DFT results

- atomic B adlayer on Ru(101̄5), slab cell with a surface area of 1.35 nm²: rev-vdW-DF2 work function for an areal density of 0.7 adsorbates per nm² 4.93 eV, mean atoms-in-molecules (Bader) net charge per adsorbate at 0.7 per square nanometre -0.12 e, work function for an areal density of 3.0 adsorbates per nm² 5.07 eV, mean atoms-in-molecules (Bader) net charge per adsorbate at 3.0 per square nanometre 0.01 e